Simulation summary

HI2Y in P6_3/mmc was studied in rVV10, where its calculated band-gap energy equals 2.67 eV.